rev-vdW-DF2 gives (CH3)2NNH2* dissociation to CH3N(CH2)NH2* and H* on the Ru(0001) surface at a Cp precoverage of 1.9 nm⁻² (lateral cell area: 1.59 nm²) (remark: this method missed its lab check on clean surfaces' barriers; the clean surface's cell may differ in width) a coverage-induced shift of the transition-state energy from its clean-surface value, both relative to the gas phase of 0.64 eV.